Simulation summary

Task: estimate the PET-OMAD-S (machine-learned potential) result for In<sub>2</sub>AuCu<sub>5</sub> (#139).
Answer: wavenumber of the lowest-lying optical phonon at the Brillouin zone centre (negative if imaginary) 30.83 cm⁻¹

Task: estimate the DFT-PBEsol result for Mg<sub>2</sub>C<sub>3</sub> (#12).
Answer: wavenumber of the lowest-lying optical phonon at the Brillouin zone centre (negative if imaginary) 229.3 cm⁻¹

Q: What does DFT (r2SCAN) give for PbGe<sub>3</sub>Si (#44) (+3% uniaxial strain along [010], other dimensions held)?
A: The wavenumber of the lowest-lying optical phonon at the Brillouin zone centre (negative if imaginary) is 34.39 cm⁻¹.

Q: What does DFT-PBEsol give for pyroxene-type GaBiO<sub>3</sub> (-1.2% uniaxial strain along [001])?
A: The wavenumber of the lowest-lying optical phonon at the Brillouin zone centre (negative if imaginary) is 24.15 cm⁻¹, the ε<sub>∞</sub> (isotropic average) is 5.351 and the n<sub>∞</sub> (orientational average) is 2.313.